Rh3BSn (I4/mcm), Ga_Sn center, 1 in 6 by r²SCAN => density of states within about 0.4 eV of the Fermi level 0.493 states/eV per atom
TaPd3(0001) (P6_3/mmc), 11.5 Å film by HSE03 => work function 4.71 eV
Mg8AuAl2(001) (Immm), 7.1 Å film by PBEsol => work function 3.97 eV
Ti2As(001) (Pnma), 4.1 Å film by r²SCAN => surface energy 1.91 J/m²